Formula, Symmetry, Case, Functional, Ti-site substitutional solution enthalpy of Co [eV], Solution energy of Co on the Ti site at saturation [eV], Relaxation volume of Co on the Ti site [Å^3]
Ti2CN, "P4/mmm, no. 123", dilute solid solution of cobalt, r2SCAN, 2.22, 2.22, -0.5